Cl₆CrW (space group P312) | r²SCAN with spin-orbit coupling in second variation | MCA constant K at the r²SCAN level: 2.57 MJ/m³ | magnetocrystalline anisotropy energy per magnetic atom (r2SCAN): 1.623 meV | μ_orb of the most magnetic atom (r2SCAN): -0.018 Bohr magnetons